CaHf$_3$N$_4$ [Cmmm, #65] (face: (0 2 1)) was studied in r2SCAN, where its surface energy of the most stable (021) termination equals 1.42 J m-2. Within r2SCAN, SrPtO$_3$ [Pbca, #61] (face: (0 2 1)) is found to have a surface energy of the most stable (021) termination of 1.05 J m-2.